DFT results

Formula & Space group & Case & Functional & Remark & Result \\
\hline
L12 TaRh3 & - & Li_Rh, substitution level 1/24 & DFT (PBEsol) & - & substitutional energy 1.33 eV \\
Ti2TaGe6 & C222 & - & HSE03 & - & average DOS within approximately ±0.4 eV of the Fermi level 0.284 states/eV per atom \\
Ba3Pt7B2 & C2/m & C_B, substitution level 1/6 & HSE06 hybrid DFT & - & substitutional energy 2.30 eV \\
La3LuAl4O12 & Im-3m & - & MACE-MPA-0 (machine-learned potential) & - & average volume per atom 10.8 Å³/atom \\
MgCd4Te5 & R3m & - & r²SCAN+SOC & doubtful: it includes the strain energy of another functional's geometry & ΔEf -0.66 eV per atom \\
TiCo & Pm-3m & Pb_Ti, substitution level 1/16 & DFT (PBEsol) & doubtful & total magnetic moment per cell 11.48 μB \\
NaHgSe(010) surface & C2/m & slab thickness = 8.0 Å & GW (G0W0@r²SCAN) & - & calculated lowest direct bandgap 3.725 eV \\
Ga5Al2As5Sb2 & Cm & V_Sb⁰ (next to 4 Ga), 42-atom host supercell, chemical potentials taken from the elemental phases & DFT-LDA & doubtful: it includes the strain energy of another functional's geometry & energy of formation 2.59 eV \\
LiFePb2O6 & R3 & V_Pb⁰ (site 2 of 2), 40-atom host supercell, chemical potentials taken from the elemental phases & DFT (PBEsol) & - & energy of formation 3.50 eV \\
NiCuAl(001) surface & Cmcm & slab thickness = 3.8 Å & r2SCAN meta-GGA & - & ⟨dNN⟩ 2.422 angstrom; height difference between the highest and lowest nuclei in the film 2.016 angstrom; minimum interatomic distance 2.410 angstrom \\
IrPt3Ni3(10-11) surface & R-3 & slab thickness = 11.0 Å & HSE06 hybrid DFT & - & WF 4.99 eV \\
CdMn2Br6 & P-31m & - & rVV10 & doubtful & conduction-band effective mass 2.69 m0 \\
TiPt2Se3Te3 & P3m1 & V_Pt⁰ (next to 3 Se and 3 Te), 36-atom host supercell & r²SCAN+D3(BJ) & doubtful: the cell, or its vacuum, may be too small for this result & avg. 1NN radial relaxation around the defect (+ outward, − inward) 0.126 angstrom; maximum change in position of a host atom 0.487 angstrom \\
TaMo2S6 & Cm & - & r²SCAN+D3(BJ) & - & average volume per atom 18.2 Å³/atom \\
BaCuS2 & P4/mmm & - & SevenNet-0 (machine-learned potential) & - & bulk modulus B0 50 GPa \\
Cd3Zn2SeTe4(100) surface & I-4m2 & slab thickness = 6.6 Å & r2SCAN meta-GGA & - & electron affinity (EA) 3.86 eV \\
MgSn2O3 & Pmmn & sheet, 1 layer & HSE06+D3 & - & electron affinity (EA) 2.39 eV \\
Ru2CoAl2(001) surface & I4/mmm & slab thickness = 14.0 Å & DFT (PBEsol) & - & surface energy per unit area 1.41 J m-2 \\
MgPt7Sb2P2 & C2/m & Sn substituting for Sb, 1 in 8 & HSE12s & - & average DOS within approximately ±0.4 eV of the Fermi level 0.344 states/eV per atom \\
Ni2InSn & Pmm2 & V_In⁰ (next to 2 In, 6 Ni and 1 Sn), 24-atom host supercell, chemical potentials taken from the elemental phases & DFT (PBEsol) & - & energy of formation 1.85 eV \\
In2Al4P5Sb & P3m1 & V_Al⁰ (site 4 of 4), 36-atom host supercell & sX-LDA & doubtful: the moment doesn't fit the electron count, so bands are partly filled on this k-mesh & calculated max. energy gap near EF 0.617 eV; calculated electronic gap between occupied and empty levels 0.000 eV; total magnetic moment per cell 2 μB; largest atomic spin magnetic moment 0.353 μB \\
RuNi2Cu(11-20) surface & R3m & slab thickness = 3.8 Å & r2SCAN meta-GGA & doubtful & average DOS within approximately ±0.2 eV of the Fermi level 0.854 states/eV per atom \\
Cs2PbSbH & P21/m & - & DFT-LDA & doubtful: it includes the strain energy of another functional's geometry & ΔEf -0.35 eV per atom \\
SrAu2SiSe4 & I222 & (010) surface, 7.7 Å film & r2SCAN meta-GGA & - & VBM depth below vacuum 5.69 eV \\
Nb5Ir4Pd(101) surface & P4/mmm & slab thickness = 5.6 Å & r2SCAN meta-GGA & - & WF 4.17 eV \\
Zr4TaC4(100) surface & I4/m & slab thickness = 14.5 Å & HSE06 hybrid DFT & - & average DOS within approximately ±0.2 eV of the Fermi level 0.377 states/eV per atom \\
Ba4AgGe(001) surface & C2/c & slab thickness = 9.2 Å & HSE06 hybrid DFT & - & calculated VBM–CBM gap 0.00 eV \\
ordered GaTe0.25S0.75 & P3m1 & Bi_Te, substitution level 1/4 & r²SCAN+D3(BJ) & doubtful & substitutional energy 1.05 eV \\
Mn2V2Cr3Ru & Pmmm & - & DFT-LDA & - & calculated VBM–CBM gap 0.00 eV \\
Al3GaS4I4 & Cm & - & HSE06+D3(BJ) & - & calculated VBM–CBM gap 2.06 eV \\
CaCuO2 & P4/mmm & Ag substituting for Ca, 1 in 8 & DFT-LDA & doubtful: it includes the strain energy of another functional's geometry & substitutional energy 6.99 eV \\
MoReSn2S8 & P-6m2 & Bi substituting for Mo, 1 in 4 & TASK & doubtful: the cells may differ in a second way, such as a distortion that only some of them made, so their differences needn't come from the stated change & average DOS within approximately ±0.4 eV of the Fermi level 0.176 states/eV per atom \\